Simulation summary

1. BiScIrO6 [P21212]: r²SCAN+rVV10 highest magnetic moment on any atom 0.83 μB, net magnetization 0.00 T, absolute spin polarisation at the Fermi level 0.00 %, lowest energy among non-FM spin configurations, referenced to FM -66 meV per magnetic atom
2. CuCo3O4 [I4/mmm]: r²SCAN+U cell volume per atom 9.6 Å³/atom